Computed values

Hg₃STe₂ in Imm2, (100) surface, 6.7 Å thick film by vdW-DF-cx (remark: doubtful: it includes the strain energy of another functional's geometry) → surface energy per unit area 0.28 J/m²
InLa₂Rh₂ in P4/mbm, (100) surface, 3.8 Å thick film by SevenNet-l3i5 (machine-learned potential) → surface energy per unit area 0.67 J/m²